{"compound": "AlMe2(OiPr) adsorbed on hydroxylated bixbyite In2O3(111), with 3.4 bridging OH per nm²", "system": "not dissociated, surface concentration 0.56E14 cm-2", "method": "r2SCAN+rVV10", "shortest bond from adsorbate O to surface In [Å]": 2.23, "shortest bond from adsorbate Al to surface O [Å]": 1.82, "shortest hydrogen bond (O-H···O, from the surface's H to the acceptor) [Å]": 2.13, "largest change in Al-O bond length on adsorption [Å]": 0.137, "largest change in Al-C bond length on adsorption [Å]": 0.038, "largest change in C-O bond length on adsorption [Å]": 0.019}